DFT results

Formula; Symmetry; Case; measured; Functional; Result
ZrSiC2(11-20); No. 186; 5.0 Å thick film; -; SevenNet-l3i5 (machine-learned potential); surface formation energy 1.12 J/m2
Zr2NiAs2; P63/mmc; -; -; MS2; density of electronic states g(E) within roughly 0.4 eV on either side of the Fermi level 0.232 states/eV per atom
MoCr3O8; Pm; N substituting for O (site 1 of 8), 12.5% N; -; GGA-PBE; "cell parameter a 4.880 Å; unit-cell edge length b 2.905 Å; unit-cell parameter c 9.538 Å; average bond length at the dopant site (3 nearest neighbors) 1.891 Å; ΔV/V (per-atom volumes) 0.726 %"
Ga3AlP3As; Cm; -; -; GFN1-xTB (tight binding); volume 22.4 Å³/atom
fcc Cu; -; -; bulk modulus = 137 GPa (300 K); GGA-PBEsol; bulk elastic modulus 165 GPa
antiperovskite Sc3AlC; -; neutral Al-on-C antisite, periodic cell with 40 atoms; -; GGA-PBE; "average outward displacement of the defect's nearest neighbors 0.178 Å; max. displacement of host atoms 0.178 Å"
GeSiO4(100); No. 31; 4.2 Å thick film; -; HSE06@PBE; CBM depth below vacuum 6.68 eV
PdNi2; No. 139; -; -; LDA; calculated Eg 0.00 eV